Simulation summary

[transition-state theory on HSE06-D3(BJ)//r2SCAN+rVV10] amorphous SiO2 with 4.1 OH per nm², reaction O-H* + HfCl4 → O-HfCl3* + HCl at a full inhibitor layer of bis(dimethylamino)dimethylsilane (bound by SiMe2(NMe2)2 + H* → SiC4H12N* + C2H7N; 2.1 per nm²), 1.45 nm² cell, gas at 10 Pa (remark: not checked against measurements; from a constrained structure, not a true saddle; one patch of a glass that a learned potential made; the slab has a lower form; the top may be a constrained point on the way into the layer; with estimated vibrations): log10 of the site-normalised net rate (s⁻¹) at 150 °C, parallel reactions not considered = 4.1, log10 of the site-normalised net rate (s⁻¹) at 250 °C, parallel reactions not considered = 3.9, log10 of the site-normalised net rate (s⁻¹) at 350 °C, parallel reactions not considered = 3.4